## WMoSe2Te2 (space group Cm, #8), 2D sheet, 2 layers
r2SCAN+D3(BJ) results
remark: doubtful
hole effective mass (harmonic mean over directions): 0.508 m_e

## Pb6Se5Te (space group P-3m1)
rSCAN results
remark: doubtful: it includes the strain energy of another functional's geometry
heat of formation: -0.65 eV/atom

## Rb2PdCl3I (space group Amm2)
LAK results
average volume per atom: 34.5 Å³/atom

## ordered GaAs0.75Sb0.25 (space group Cm, #8), Si on the Ga site (Si(Ga)) (site 3 of 8), 1 in 24
r2SCAN results
lattice parameter a: 7.112 Å
b: 4.107 Å
c-axis lattice parameter: 26.73 Å
doped-site bond distance d_avg, averaged over the 4 nearest neighbours: 2.419 Å
per-atom volume change ΔV/V_0: 0.161 %

## C40 CrSi2 (space group P6222), Te substituting for Si, 1 in 18
GW (G₀W₀@r2SCAN) results
remark: doubtful
calculated gap between the highest occupied and lowest unoccupied levels: 0.121 eV

## Zr2ZnN (zirconium zinc nitride) (space group R-3m, #166), (11-20)-oriented surface, 4.9 Å film
r2SCAN results
mean nearest-neighbour distance: 2.315 Å
film thickness measured between the outermost atomic centers: 3.504 Å
shortest nearest-neighbor distance: 2.084 Å

## La2HFCl4 (space group C2/m, #12)
SevenNet-0+D3(BJ) (machine-learned potential) results
remark: doubtful: it relaxed to a cell whose proportions differ from the given one's by over 8%
average volume per atom: 22.0 Å³/atom

## Ba3UAgS6 (barium uranium silver sulfide) (space group R-3c, #167), Cd on the Ag site (Cd(Ag)), 1 in 4
TASK results
total magnetic moment per cell: 5.003 μB
largest single-site spin moment (m_max): 1.687 μB

## SrMn2Sb2 (strontium manganese antimonide) (space group P-3m1, #164)
LDA results
largest single-site spin moment (m_max): 4.185 μB

## BaPdCuGa (space group R3m)
TM results
remark: doubtful: it includes the strain energy of another functional's geometry
heat of formation: -0.39 eV/atom

## CsYSnCl6 (cesium yttrium tin chloride) (space group P312, #149)
r2SCAN0 results
calculated widest band gap in the vicinity of the Fermi level: 5.750 eV
calculated gap between the highest occupied and lowest unoccupied levels: 5.750 eV

## CaAg2Se2 (calcium silver selenide) (space group P-3m1, #164), Zn on the Ag site (Zn(Ag)), 1 in 12
r2SCAN results
calculated widest band gap in the vicinity of the Fermi level: 0.944 eV
calculated gap between the highest occupied and lowest unoccupied levels: 0.000 eV

## KEuPdO3 (potassium europium palladium oxide) (space group C2/m, #12), Pb on the Eu site (Pb(Eu)), 1 in 6
PBEsol results
remark: doubtful
total magnetic moment per cell: 30.69 μB
largest single-site spin moment (m_max): 6.168 μB

## MnFeAl4 intermetallic (space group P4/mmm, #123)
HSE06 results
remark: doubtful: it includes the strain energy of another functional's geometry
heat of formation: 0.05 eV/atom

## HfZrCoAs (hafnium zirconium cobalt arsenide) (space group P21/m, #11), (0 0 1)-oriented surface, 14.0 Å film
HISS results
remark: doubtful: it includes the strain energy of another functional's geometry
surface energy per unit area: 1.91 J m⁻²

## MgFeF4 (space group C2/c), Cl substituting for F (next to 1 Fe and 2 Mg), 1 in 16
mTASK results
total magnetic moment per cell: 16 μB
largest single-site spin moment (m_max): 3.820 μB

## MgCd3SSe3 (space group Cm), (010) surface, 8.5 Å film
TASK results
CBM depth below vacuum: 3.03 eV

## SnTeS4 (space group Pmn21), sheet, 3 layers
LDA results
CBM depth below vacuum: 5.28 eV

## Hf3SiC (space group Cmcm, #63)
r2SCAN results
lattice parameter a: 3.427 Å
b: 11.05 Å
c-axis lattice parameter: 8.671 Å

## Ni2Mo3O8 (nickel molybdenum oxide) (space group P63mc, #186), Au on the Ni site (Au(Ni)) (6-fold site), 1 in 4
PBEsol results
remark: doubtful: the moment doesn't fit the electron count, so bands are partly filled on this k-mesh
total magnetic moment per cell: 5.829 μB
largest single-site spin moment (m_max): 1.477 μB

## ScInGaAlO6 (space group R3, #146)
PBEsol results
mean high-frequency relative permittivity: 4.552
directionally averaged long-wavelength refractive index: 2.134
Δn (n_e − n_o): -0.140

## CuCrO2 (copper chromium oxide) (space group Cmcm, #63), Pb on the Cu site (Pb(Cu)), 1 in 8
DD-PBE0 results
remark: doubtful
total magnetic moment per cell: 0.000 μB
largest single-site spin moment (m_max): 2.743 μB

## Mo2C (space group Pnnm)
N12 results
density of states N(E) averaged over approximately E_F ± 0.2 eV: 0.582 states/eV per atom

## V5Si (vanadium silicide) (space group Cmmm, #65)
PBEsol results
density of states N(E) averaged over approximately E_F ± 0.2 eV: 0.957 states/eV per atom